Simulation summary

Crystal; System; Method; Remark; Pd 3d5/2 core-level binding energy (CLBE, Fermi-level reference, aligned to one measured peak) [eV]; Pd 3d5/2 binding energy shift relative to the substrate peak [eV]; Initial-state contribution to the Pd 3d5/2 core-level shift relative to the substrate peak [eV]; Relaxation contribution to the Pd 3d5/2 chemical shift with respect to the substrate peak [eV]
bare Pd(111) slab; "surface Pd atom (bonded to 9 Pd, and to Si of the adsorbate; level with the adsorbate-free surface's top heavy atom) beside reacted SiH4 (split into SiH (on Pd) and 3 × H (on Pd)), coverage = 0.95/nm2"; r2SCAN ΔSCF on r2SCAN+rVV10 geometries; "its lab check passed, but had no case like this; other products may be lower"; 335.93; 0.85; 0.30; 0.55